Calculated properties

r2SCAN+rVV10 gives Y₃CaTe₄ [Pm-3m] a G-modulus of 31 GPa and an elastic modulus (E) of 80 GPa.
HSE gives SnAs₂Te₄ [R-3m] a theoretical smallest valence-to-conduction band separation at the same k-point of 0.50 eV.
r²SCAN predicts that Ti₄N₅(001) [I4/m] has an E_vac − EF of 3.9 eV.
r²SCAN gives Ta₄SnPb₂O₁₃ [Cm] (temperature: 300) a lattice contribution to the thermal conductivity at 300 K, maximized over direction (Boltzmann equation, r2SCAN functional) of 1.38 W/m·K, an isotopically pure average lattice thermal conductivity at 300 K (r2SCAN, BTE) of 1.22 W/m·K, a r2SCAN BTE 4ph share of heat-carrying phonon scattering at T = 300 K of 24.3 %, a phonon MFP at 50% of cumulative κL at 300 K from the Boltzmann transport equation with r2SCAN of 1.5 nm, an a-axis lattice thermal conductivity at 300 K (r2SCAN, phonon BTE) of 1.37 W/m·K and a b-axis lattice thermal conductivity at 300 K from the Boltzmann transport equation with r2SCAN of 1.21 W/m·K.
Boltzmann equation in r2SCAN gives InHg₂CuTe₄ [I-42m] (temperature: 300) an average frequency-normalised phonon broadening at 300 K at the r2SCAN level of 4.2 % and a wave-like tunneling fraction of the lattice thermal conductivity at 300 K from the Boltzmann transport equation with r2SCAN of 5.80 %.
r²SCAN gives Re₃MoC₂ [P-6m2] a compression modulus of 396 GPa.
r2SCAN+rVV10 gives Ca₂O₂F₂ [P2₁/m] a G-modulus of 48 GPa and an elastic modulus (E) of 125 GPa.
HSE gives In₂Cu₂TeS₃ [C2] a theoretical smallest valence-to-conduction band separation at the same k-point of 1.07 eV and a theoretical Eg^SOC of 1.01 eV.
r2SCAN+U gives V₂LiKSi₄O₁₂ [C2/m] a G-modulus of 34 GPa and an elastic modulus (E) of 90 GPa.
Boltzmann equation in PET-MAD, on a structure that the potential relaxed and DFT didn't predicts that CsLaZnTe3 [Cmcm] (temperature: 300) has an average lattice thermal conductivity at 300 K from the Boltzmann transport equation with a machine-learned potential of 0.67 W/m·K, a largest eigenvalue of the κl tensor at 300 K (MLIP + BTE) of 1.13 W/m·K, a min. principal κL (300 K, BTE, MLIP) of 0.22 W/m·K, a lattice thermal conductivity anisotropy ratio κ_max/κ_min at 300 K (BTE, machine-learned potential) of 5.11, a direction-averaged LTC in the isotopically pure limit at 300 K (MLP-based phonon BTE) of 0.67 W/m·K and an average fractional linewidth Γ/ω at T = 300 K from the phonon BTE with an ML potential of 3.36 %.
r²SCAN gives the (01-18) surface of LaCoO3 [R-3c] (no spin) a surface energy γ of 1.8 J/m^2.
r2SCAN+rVV10 predicts that Be₇Zn₂HgTe₁₀(100) [P-4m2] has a surface energy γ of 0.5 J/m^2.
r²SCAN predicts that lithium metathiogermanate [Cmc2₁] has a ρ_calc of 2.47 g/cm³, a decomposition energy ΔEd (compound minus competing phases) of -20 meV atom⁻¹ and a cohesion energy of 3.67 eV per atom.
HSE gives Ga₃LiN₃H [P3m1] a V/N of 11 Å^3/atom.
HSE predicts that ZnBi₃Ge₃As₅O₂₄ [P3] (temperature: 300) has a phonon thermal conductivity along c at 300 K from Boltzmann transport calculations with the HSE06 hybrid functional of 2.18 W/m·K.
r2SCAN+U gives chromium niobate [P2/c] a net magnetization of 0.0 μ_B/atom.